DFT results

| Crystal | Space group | Functional | ΔHf [eV/atom] |
|---|---|---|---|
| Hg2CdTe2Se | P3m1 | r²SCANh | -0.40 |